Simulation summary

With vdW-DF-C09, we obtain for the GaMnNi2(100) surface [I4/mmm] (3.7 Å film) (remark: doubtful: it includes the strain energy of another functional's geometry) a surface energy γ of 2.51 J m⁻².
With DFT-PBEsol, we obtain for SnZnMgO4 [Imma] an electron band mass of 0.22 mₑ.
With DFT-PBEsol, we obtain for the diniobium carbide(11-20) surface [P-3m1] (7.8 Å film) a mean nearest-neighbor separation of 2.107 Å, a slab thickness d between the centres of the outermost atoms of 6.045 Å and a shortest nearest-neighbor distance of 2.073 Å.
With PET-MAD-S 1.6 (machine-learned potential), we obtain for the wurtzite aluminum phosphide(10-10) surface [P63mc] (13.4 Å film) a surface energy γ of 0.90 J m⁻².
With DFT-PBE, we obtain for the (11-20) surface of GaAlAsSb [R3m] (10.6 Å film) a surface energy γ of 0.51 J m⁻².
With DFT-PBEsol, we obtain for a neutral C-on-W antisite (site 2 of 2) in WSiC2 [P3m1] (under -0.5% of biaxial strain in the (0001) plane (on the ordered crystal's own axes), 32-atom cell) an electronic density of states near the Fermi level (within about 0.4 eV) of 0.300 states/eV per atom.
With DFT (LDA), we obtain for W-site Cr (Cr_W) in WTaS3Te [P3m1] (1 in 4) (remark: doubtful: it includes the strain energy of another functional's geometry) a substitution energy of 0.33 eV.
Calculations on Hg2Cd4S3Se3 [P1] with SCAN yield a calculated largest energy gap near the Fermi level of 0.449 eV and a calculated electronic gap between occupied and empty levels of 0.449 eV.